DFT results

PBE0 run on Al3BN4 (P3m1) finished: theoretical band gap = 6.64 eV
DFT-HSE06 run on wurtzite GaN (P63mc) finished: theoretical band gap = 3.24 eV; vs measured: band gap 3.39 eV (bulk)